Simulation summary

With r²SCAN+rVV10, we obtain for B2O2S [C2] a theoretical lowest direct bandgap of 2.92 eV.